Calculated properties

At the DFT (r2SCAN) level, a Ga atom (bonded to 6 O; 2.75 Å from the defect) at interstitial H (charge -1; as H on metal; nearest metals In at 1.8 Å, In at 1.8 Å, Ga at 2.7 Å, Ga at 3.1 Å and In at 3.2 Å) in amorphous InGaZnO4 (remark: such values missed their lab check; a learned potential made the glass; usually not the lowest form at this charge) shows a quadrupole coupling C_Q of ⁷¹Ga of 12.5 MHz and a field-gradient asymmetry η of 0.74.